DFT results

[r²SCAN] NaNbO2 (space group P-6m2, no. 187), neutral sodium vacancy: change of the net moment by a vacancy = 0.00 μB